Computed values

Compound & Case & Functional & Remark & Result \\
\hline
Pca2₁ HfO2 with 3.12% Sr on cation sites, compensated by vacancies on 1.56% of O sites & zero external stress, single Hf31SrO63 SQS cell, concerted ferroelectric switching via tetragonal geometry & DFT (LDA) & not checked against measurements & polarization switching barrier 67.1 meV per formula unit; total energy change on polarization reversal with the dopant configuration frozen 27.6 meV per formula unit; spontaneous polarization Ps (half the switched charge along c) 51.8 μC/cm2 \\
Pca2₁ HfO2 with 9.38% Ba on cation sites, compensated by vacancies on 4.69% of O sites & zero external stress, single Hf29Ba3O61 SQS cell, concerted ferroelectric switching via tetragonal geometry & r2SCAN+rVV10 & not checked against measurements; a more distorted form of the stress-free polar phase is lower; the tetragonal structure is no minimum here, so the path may pass by others & polarization switching barrier 68.7 meV per formula unit; total energy change on polarization reversal with the dopant configuration frozen 58.7 meV per formula unit; spontaneous polarization Ps (half the switched charge along c) 39.8 μC/cm2 \\
Pca2₁ ZrO2 with 6.25% Sm on cation sites, compensated by vacancies on 1.56% of O sites & zero external stress, single Zr30Sm2O63 SQS cell, concerted ferroelectric switching via tetragonal geometry & DFT (LDA) & not checked against measurements & polarization switching barrier 30.2 meV per formula unit; total energy change on polarization reversal with the dopant configuration frozen 21.4 meV per formula unit; spontaneous polarization Ps (half the switched charge along c) 49.3 μC/cm2 \\
polar orthorhombic HfO2 (space group Pca2₁) & (111)-oriented film under +3% epitaxial (biaxial) strain, coherent switching by the shift-across (SA) path through Pbcm & DFT (r2SCAN) & not checked against measurements & polarization switching barrier 208.2 meV per formula unit; spontaneous polarization Ps (half the switched charge along c) 77.0 μC/cm2 \\